Computed values

- SiO2/4H-SiC(11-20) interface, Si atom (bonded to 3 O at 1.60 to 1.85 Å and 1 C at 1.88 Å; 2.5 Å from the defect's centre; 1.0 Å into the amorphous SiO2 from the interface) at an O vacancy (charge +2; 1.7 Å into the amorphous SiO2 from the interface) in a stack: HSE06 ΔSCF (remark: atoms' shifts narrowly missed their lab check; one small model of the interface; a bond of the stack has broken; the frozen core made Si's shifts 12% too large in test molecules; includes this model's interface dipole) Si 2p XPS chemical shift from the mean binding energy in the defect-free 4H-SiC interior 3.86 eV